Computed values

hexagonal SiC (silicon carbide) [P63mc], substitutional B on the Si site at the (4,4) quadruple Shockley stacking fault on the (0001) plane, 4H polytype, Zhdanov stacking sequence running towards the silicon face, in the -1 charge state / r²SCAN (VASP) / Bader charge of B (on the site nearest the fault plane): 1.8 e / shortest B-C distance (on the site nearest the fault plane): 1.766 Å / displacement of B off its site (on the site nearest the fault plane): 0.00 Å / Bader charge of B (far from the fault): 1.8 e / shortest B-C distance (far from the fault): 1.766 Å / displacement of B off its site (far from the fault): 0.00 Å
[MoO3(C2H4NO2)]⁻ dissolved in water, trigonal bipyramidal, singlet, ligand bound by 1 O on N and 1 carbonyl O, protonated at amide N; ligand, in any protonation state: acetohydroxamate / B3LYP-D4/C-PCM with 12 explicit outer waters / mean bond length from Mo to the ligand's O on N: 2.045 Å / mean bond length from Mo to the ligand's carbonyl O: 2.244 Å / mean bond length from Mo to oxo: 1.742 Å / number of hydrogen bonds donated to the outer waters: 1 / number of hydrogen bonds accepted from the outer waters: 7
amorphous In-Zn oxide (In:Zn = 1:3), Zn atom (bonded to 4 O; 2.30 Å from the defect) at interstitial H (charge -1; as a hydroxyl; nearest metals Zn at 2.3 Å, Zn at 2.3 Å, Zn at 2.4 Å, Zn at 2.5 Å and Zn at 2.7 Å) / LAK on r²SCAN geometries (remark: such values missed their lab check; a learned potential made the glass; it may ionize in a larger cell; metals trap two of the electrons, and in HSE06 such forms are almost never as stable as charge +1; includes a lasting rearrangement of the glass) / quadrupole coupling C_Q of ⁶⁷Zn: 26.8 MHz
gas-phase ion-pair formation e⁻ + SnCl4(NMe3) → SnCl4⁻ + NMe3⁺ + e⁻ / r²SCAN-D4//ωB97X-D3(BJ) (remark: not checked against measurements) / thermochemical threshold energy at 0 K: 5.68 eV
dissociation of adsorbed NH into adsorbed H and N on Si-terminated hexagonal MoSi2(10-11) / r²SCAN+rVV10//rev-vdW-DF2 (remark: the same calculation in rev-vdW-DF2 missed its lab check) / activation barrier from the adsorbed reactant: 1.52 eV
gaseous In(NH2), name: amidoindium / ωB97M-V without VV10//ωB97X-D3(BJ) / dipole moment: 0.15 D
pseudomorphic Ni on monolayer h-BN / rev-vdW-DF2 (remark: the same calculation in r2SCAN+rVV10 missed its lab check on wetting) / energy per atom to add monolayer 3 from the unstrained bulk metal: 0.03 eV
reactant complex of the gas-phase oxidative addition Ru(chd)(CO)2 + NH3 → RuH(NH2)(chd)(CO)2, singlet; chd: 1,3-cyclohexadiene / r²SCAN-D4//ωB97X-D3(BJ) (remark: not checked against measurements) / enthalpy at 298 K relative to the separated reactants: -96.3 kJ/mol
amorphous Ta2O5 with 4.7 OH/nm², reaction O-H* + HfCp(OMe)3 → O-Hf(C5H5)(OMe)2* + MeOH (HfCp(OMe)3 = (cyclopentadienyl)trimethoxohafnium), surface cell area 1.27 nm² / ωB97M-V//r²SCAN+rVV10 (remark: r2SCAN+rVV10 missed its lab check on barriers; one patch of a glass that a learned potential made; the slab has a lower form) / transition-state energy (relative to the separated reactants): -1.75 eV
monoclinic HfO2 [P21/c], vacancy of O, charge 0, on the O site with 4 Hf at 2.14 to 2.25 Å, atom: Hf with 6 O at 2.04 to 2.23 Å, 2.1 Å from the defect / PBEsol ΔSCF on r²SCAN geometries (remark: such values missed their lab check, which had only other elements; the frozen core may make Hf's shifts 10 to 20% too large) / core-level Hf 4f binding-energy shift (relative to the perfect crystal): -0.59 eV
an isolated pair of neutral B and Sc atoms, lowest electronic state found, head-on collision, by centre-of-mass energy / scalar-relativistic CCSD(T) (remark: not checked against measurements) / distance of closest approach (at 1000 eV): 0.3045 Å / distance of closest approach (at 3000 eV): 0.1794 Å
amorphous InGaZnO4, Zn atom (bonded to 3 O; 2.84 Å from the defect) at interstitial H (charge +1; as a hydroxyl; nearest metals In at 2.6 Å, Ga at 2.7 Å, Zn at 2.7 Å, Zn at 2.8 Å and Ga at 3.0 Å) / r²SCAN (remark: such values missed their lab check; a learned potential made the glass) / quadrupole coupling C_Q of ⁶⁷Zn: 55.6 MHz / field-gradient asymmetry η: 0.17